Simulation summary

defect chalcopyrite CdAl2Se4 (space group I-4) | PET-OMAD-S (machine-learned potential) | E$_{form}$ -0.77 eV/atom
ZrCO$_4$ (space group #141) | PBEsol | theoretical min. direct gap 4.468 eV
antiperovskite Ca$_3$GeN | PW91 | DOS near E$_F$ (about ±0.2 eV) 0.744 states/eV per atom
CuInSe$_2$ (copper indium diselenide) (space group #166) | PBEsol | E$_{form}$ -0.22 eV/atom [observed: CuInSe2 (I-42d): formation enthalpy = -200 kJ/mol]
zinc-blende AlAs (space group F-43m), at 2 GPa | PBEsol | a 5.632 angstrom | D$_{calc}$ 3.789 g/cc | average distance from each atom to its closest neighbor 2.439 angstrom | shortest center-to-vertex distance in the As coordination polyhedron 2.439 angstrom | maximum first-shell As–neighbour separation r$_{max}$ 2.439 angstrom | relative volume variation -2.579 % [observed: AlAs (F-43m) at ambient pressure: a = 5.66 Å (298 K); AlAs (zincblende, F-43m) at ambient pressure: density = 3.76 g/cm³ (calculated from lattice parameter)]
β-tin | PBEsol | DOS near E$_F$ (about ±0.2 eV) 0.470 states/eV per atom | average band velocity magnitude at E$_F$ 12.90 10⁵ m/s | ħω_p (directional average) 9.170 eV | ab-plane unscreened plasma frequency 9.463 eV | intraband plasma frequency ω$_p$ (E ∥ c) 8.554 eV | orientationally averaged ρλ figure of merit 8.213 10⁻¹⁶ Ω m²
Al$_2$BAs$_3$ (space group #156) | HSE06 | theoretical min. direct gap 1.115 eV
rutile germania | PBEsol on HSE06 bands+SOC | electron mobility (directional average, 300 K) 402.2 cm² V⁻¹ s⁻¹ | μ$_e$,ab (300 K) 351.2 cm² V⁻¹ s⁻¹ | μ$_e$ along c at 300 K 504.1 cm² V⁻¹ s⁻¹